First-principles data

formula; space group; system; functional; result
Rh3Bi2S2; R-3m; Mn-for-Rh substitution, 1-in-12 replacement; r2SCAN meta-GGA; "lattice constant a 5.930 Å; lattice constant c 13.40 Å; mean distance from the doped site to its 2 nearest neighbours 2.282 Å; change in volume per atom 0.712 %"
Mg2ScPd; Cmcm; -; r2SCAN meta-GGA; "lattice constant a 3.935 Å; lattice constant b 9.823 Å; lattice constant c 8.339 Å"
PdAg2GaF6; P-1; -; r2SCAN meta-GGA; "lattice constant a 5.148 Å; lattice constant b 5.323 Å; lattice constant c 5.483 Å; density 6.360 g/cm³; mean distance to the nearest neighbour 2.005 Å; shortest distance between two atoms 1.858 Å"
tausonite (strontium titanate); -; Mn-for-Ti substitution, 1-in-8 replacement; r2SCAN meta-GGA; "lattice constant a 3.899 Å; mean distance from the doped site to its 6 nearest neighbours 1.915 Å; change in volume per atom -1.115 %"
InGa3S4; R3m; -; r2SCAN+D3(BJ); "lattice constant a 3.654 Å; lattice constant c 47.21 Å"
MgSc2Zn; Fm-3m; Ga substituting for Zn, 1 in 8; r2SCAN meta-GGA; "lattice constant a 6.902 Å; mean distance from the doped site to its 8 nearest neighbours 2.994 Å; change in volume per atom -0.220 %"
VNbCSn; P-3m1; -; r2SCAN meta-GGA; "lattice constant a 3.192 Å; lattice constant c 13.36 Å"
SnSi3; Imm2; -; HSE06 hybrid DFT; "lattice constant a 4.027 Å; lattice constant b 13.26 Å; lattice constant c 6.984 Å; density 3.616 g/cm³; mean distance to the nearest neighbour 2.416 Å; shortest distance between two atoms other than H 2.372 Å"